Calculated properties

| Crystal | Space group | Case | Functional | Result | measured |
|---|---|---|---|---|---|
| B20 AlPt | P2₁3 | -0.8% axial strain in the [001] direction | PBEsol | density of states within about 0.2 eV of the Fermi level 0.204 states/eV per atom; energy relative to the unstrained cell 0.698 meV/atom; uniaxial stress, positive in tension -1.850 GPa | - |
| hexagonal Al₃Pt₂ | P6₃/mmc | under 9 GPa pressure | HSE06 | density of states within about 0.2 eV of the Fermi level 0.327 states/eV per atom | - |
| Hf2WS2Se4 | Cm | - | rev-vdW-DF2 | density of states within about 0.2 eV of the Fermi level 0.501 states/eV per atom | - |
| NbIrCo | P63/mmc | - | HSE12 | density of states within about 0.2 eV of the Fermi level 0.434 states/eV per atom; shear modulus (Hill average) 152.8 GPa; Young's modulus (Hill average) 393.5 GPa; elastic constant C11 539.6 GPa; elastic constant C12 247.2 GPa; elastic constant C13 160.2 GPa | - |
| tetragonal CoFe₅Pt₄ | P4/mmm | - | HSEsol | density of states within about 0.2 eV of the Fermi level 0.379 states/eV per atom; spin polarisation near the Fermi level -49.72 %; largest spin moment on one atom 3.503 μB | - |
| tetragonal BaCoSn₃ | I4mm | - | r2SCAN | density of states within about 0.2 eV of the Fermi level 0.492 states/eV per atom | - |
| B2 CoFe | Pm-3m | +1.5% (110) biaxial strain | HSE06 | density of states within about 0.2 eV of the Fermi level 0.156 states/eV per atom; spin polarisation near the Fermi level 49.73 %; largest spin moment on one atom 3.309 μB | unstrained CoFe (Pm-3m): ordered moment = 2.9 μB (for Fe) |
| tetragonal Hf₇Mo | P4/mmm | - | MS0 | density of states within about 0.2 eV of the Fermi level 1.417 states/eV per atom | - |
| monoclinic Co₂Ni₂PdPt₅ | P2/m | -2% axial strain in the [100] direction | HSE06 | density of states within about 0.2 eV of the Fermi level 0.268 states/eV per atom; spin polarisation near the Fermi level -0.58 %; largest spin moment on one atom 2.453 μB; energy relative to the unstrained cell 3.049 meV/atom; uniaxial stress, positive in tension -3.369 GPa | - |
| tetragonal AgAuSc | P4/mmm | - | HSE12s | density of states within about 0.2 eV of the Fermi level 0.299 states/eV per atom | - |
| rhombohedral Cu₂In₂Pd₃ | R-3m | -0.5% (0001) biaxial strain | r2SCAN | density of states within about 0.2 eV of the Fermi level 0.337 states/eV per atom; energy relative to the unstrained cell 0.681 meV/atom; mean in-plane stress, positive in tension -1.406 GPa | - |
| tetragonal AlMg₄Pt₃ | P4/mmm | with the lattice vectors of Mg₄Pt₃In | LDA | density of states within about 0.2 eV of the Fermi level 0.330 states/eV per atom | - |